| compound | space group | theory | wire-grid extinction ratio at 365 nm [dB] | wire-grid transmittance at 365 nm [%] |
|---|---|---|---|---|
| Cr2TiS4 | C2/m | Meep, on r2SCAN | 19.0 | 70 |